Q: What does r2SCAN ΔSCF on r2SCAN+rVV10 geometries give for a Hf atom (in C10H11HfO; bonded to O and 10 C, and to O of the surface) of the adsorbed product of the step O-Hf(C5H5)2Cl* + H2O → O-Hf(C5H5)2(OH)* + HCl (earlier: HfCp2Cl2 binds at O-H and loses Cl as HCl) on hydroxylated α-cristobalite SiO₂(101) (single silanols, 4.9 OH/nm²) (adsorbed at an areal density of 0.61/nm²) (remark: not checked against measurements; the product may have lower forms; less sure for a transition metal in a compound)?
A: The core-level Hf 4f7/2 binding-energy shift (relative to Hf bonded to 2 Cl and 10 C in gaseous HfCp2Cl2) is -0.24 eV, the initial-state part of the Hf 4f7/2 shift (relative to Hf bonded to 2 Cl and 10 C in gaseous HfCp2Cl2) is 0.14 eV and the final-state (screening) part of the Hf 4f7/2 shift (relative to Hf bonded to 2 Cl and 10 C in gaseous HfCp2Cl2) is -0.38 eV.